According to r2SCAN meta-GGA, Zr substituting for Ta in Ta2O5 [Pbam] (1 in 8) has a cell parameter a of 5.877 angstrom, a cell length b of 12.17 angstrom, a c of 3.674 angstrom, a ⟨d⟩ from the doped site to its 5 NNs of 2.034 angstrom and a change in cell volume per atom of 8.554 %.